Crystal	Case	Method	Remark	Energy penalty for substitutional occupancy by Th relative to its most stable state there [eV]	Relative stability of the Th_Ir–V_Ir pair (energy above the most stable Th state there) [eV]
Th diffusion along the coherent interface of Ir(111) with Ru(0001)	coincidence lattice with 1:1 surface cells, θ = 0°, ε(Ru) = 0.5%, 0.5%	DFT (r2SCAN)	this method missed its lab check; an idealized interface	0.00	0.41